Na2PdS2 (Cmc21) | hybrid DFT (HSE06) | calculated smallest direct gap: 2.58 eV | calculated fundamental gap including spin–orbit effects: 2.03 eV
RuGe2 (C2/m) | DFT (r2SCAN) | mass density: 8.76 g/cm^3 | energy relative to the most stable decomposition products: 46 meV per atom | cohesive energy (E_coh): 4.91 eV per atom | DOS(EF): 0.16 per eV per atom
NiCN2 (R-3m) | r2SCAN+rVV10 | magnetic moment: 0.00 μB per atom
cubic Ga26PbN27 (Fm-3m, #225) | r2SCANh | E_form: -0.11 eV per atom